Simulation summary

Compound & Symmetry & System & Method & Remark & Result \\
\hline
C5 Mo1 Ta2 Zr2 & Imm2 & - & GGA-PBEsol & doubtful: it relaxed to a cell whose proportions differ from the given one's by over 8% & electronic DOS in a window of about ±0.4 eV centered on the Fermi energy 0.344 states/eV per atom \\
Pt2Se3Te & Pm & - & r2SCAN-L & - & electronic DOS in a window of about ±0.4 eV centered on the Fermi energy 0.300 states/eV per atom \\
MoVS2Se2 & Pm & neutral Se vacancy (site 3 of 4), 24-atom cell & r2SCAN+D3(BJ) & - & electronic DOS in a window of about ±0.4 eV centered on the Fermi energy 0.198 states/eV per atom; spin polarization near the Fermi level 8.38 %; net spin magnetic moment per cell 1.868 μ_B; largest on-site spin moment 0.696 μ_B \\
C5 Ge2 Si5 & P3m1 & - & r²SCAN & - & electronic DOS in a window of about ±0.4 eV centered on the Fermi energy 0.100 states/eV per atom \\
Ir6 Ta1 Zr1 & P4/mmm & neutral antisite iridium on the zirconium sublattice (Ir_Zr), 32-atom supercell & r²SCAN & - & electronic DOS in a window of about ±0.4 eV centered on the Fermi energy 0.579 states/eV per atom \\
Nb4Mo2Si3Ge & Amm2 & - & SCAN & - & electronic DOS in a window of about ±0.4 eV centered on the Fermi energy 0.573 states/eV per atom \\
TiCoSn & Pnma & - & HISS & - & electronic DOS in a window of about ±0.4 eV centered on the Fermi energy 0.334 states/eV per atom \\
Co4 Pd1 Zr1 & F-43m & platinum-for-cobalt substitution (Pt_Co), 1-in-16 replacement & GGA-PBEsol & - & electronic DOS in a window of about ±0.4 eV centered on the Fermi energy 1.263 states/eV per atom; spin polarization near the Fermi level -65.40 %; net spin magnetic moment per cell 20.88 μ_B; largest on-site spin moment 1.507 μ_B \\
Hf3S3Se2Te & P3m1 & Bi substituting for Te, 1 in 4 & rVV10 & - & electronic DOS in a window of about ±0.4 eV centered on the Fermi energy 0.237 states/eV per atom \\
Mo1 N3 W2 & P-6m2 & sulfur-for-nitrogen substitution (S_N) (next to 6 W), 1-in-12 replacement & AM05 & - & electronic DOS in a window of about ±0.4 eV centered on the Fermi energy 0.522 states/eV per atom \\
Co1 Ga4 Ni3 Y2 & P-4m2 & neutral nickel vacancy defect (Vac_Ni) (4-fold site), 30-atom supercell & BEEF-vdW & - & electronic DOS in a window of about ±0.4 eV centered on the Fermi energy 0.698 states/eV per atom \\
ordered Hf0.25Zr0.75Se1.5Te0.5 & P3m1 & bromine-for-selenium substitution (Br_Se) (site 2 of 6), 1-in-18 replacement & r²SCAN & - & electronic DOS in a window of about ±0.4 eV centered on the Fermi energy 0.243 states/eV per atom \\
D019 MoCo3 & - & - & r²SCAN & - & electronic DOS in a window of about ±0.4 eV centered on the Fermi energy 0.710 states/eV per atom; spin polarization near the Fermi level 7.43 %; largest on-site spin moment 0.663 μ_B \\
V3Co & Pm-3n & - & rSCAN & - & electronic DOS in a window of about ±0.4 eV centered on the Fermi energy 0.951 states/eV per atom \\
Nb3S4 & P63/m & Gd substituting for Nb, 1 in 12 & HSE & - & electronic DOS in a window of about ±0.4 eV centered on the Fermi energy 0.205 states/eV per atom; spin polarization near the Fermi level 1.96 %; net spin magnetic moment per cell 7.027 μ_B; largest on-site spin moment 7.003 μ_B \\
Al2 Co2 Cu1 & I4/mmm & - & DFT-LDA & - & electronic DOS in a window of about ±0.4 eV centered on the Fermi energy 0.769 states/eV per atom; spin polarization near the Fermi level -51.14 %; largest on-site spin moment 1.156 μ_B \\
Ga1 Nb4 Se2 Te6 & Imm2 & neutral niobium vacancy defect (Vac_Nb) (next to 3 Nb, 1 Se and 5 Te), 26-atom supercell & HSE & - & electronic DOS in a window of about ±0.4 eV centered on the Fermi energy 0.383 states/eV per atom \\
Ti5Pt3 & P-4m2 & Co substituting for Pt (12-fold site), 1 in 12 & GGA-PBEsol & - & electronic DOS in a window of about ±0.4 eV centered on the Fermi energy 0.880 states/eV per atom \\
Ag5 Al1 Pd3 & Imm2 & - & r²SCAN & - & electronic DOS in a window of about ±0.4 eV centered on the Fermi energy 0.280 states/eV per atom; E_mix (ref. Pd8Al and Ag8Al, both I4/mmm) -74.88 meV/atom \\
Co1 Cu1 La2 O6 & R-3 & neutral native oxygen interstitial (O_i), 40-atom supercell & GGA-PBEsol & - & electronic DOS in a window of about ±0.4 eV centered on the Fermi energy 0.532 states/eV per atom; spin polarization near the Fermi level -63.95 %; net spin magnetic moment per cell 7.618 μ_B; largest on-site spin moment 0.926 μ_B \\
Ba3 Fe2 O5 Te1 & P4/mmm & - & r²SCAN & not the ground state & electronic DOS in a window of about ±0.4 eV centered on the Fermi energy 0.319 states/eV per atom; spin polarization near the Fermi level -55.92 %; largest on-site spin moment 3.854 μ_B \\
Cu2ZnAlTe4 & I-42m & S substituting for Te, 1 in 16 & r²SCAN & - & electronic DOS in a window of about ±0.4 eV centered on the Fermi energy 0.443 states/eV per atom \\
Al6 Cu3 Ru1 & P3m1 & iron-for-aluminum substitution (Fe_Al) (site 3 of 6), 1-in-24 replacement & HSEsol & - & electronic DOS in a window of about ±0.4 eV centered on the Fermi energy 0.190 states/eV per atom; spin polarization near the Fermi level -1.31 %; net spin magnetic moment per cell 4.128 μ_B; largest on-site spin moment 3.554 μ_B \\
LaYSbTe & R3m & neutral Y vacancy, 28-atom cell & HSE & - & electronic DOS in a window of about ±0.4 eV centered on the Fermi energy 0.293 states/eV per atom \\